DFT results

Formula; Symmetry; Method; Heat of formation [eV atom⁻¹]
GaH7RbSm; P2_1/c, No. 14; r2SCAN; -0.32